Formula; Case; Method; Remark; IR band intensity per simulation cell (electric field along the surface normal) [km/mol]
α-cristobalite SiO2(101) with 4.9 single silanols per nm²; "band of the Si-O stretch of OH bonded to Si (mixed with the motion of the slab's own bonds; 4 modes per cell) at the reacting site after the step B-O-H* + HfCl4 → B-O-HfCl3* + HCl (earlier: BCl3 binds at O-H and loses Cl as HCl, then H2O replaces the grafted group's Cl with OH, releasing HCl (twice)), 1.6 nm² cell"; rev-vdW-DF2; "not checked against measurements; the product may have lower forms"; 120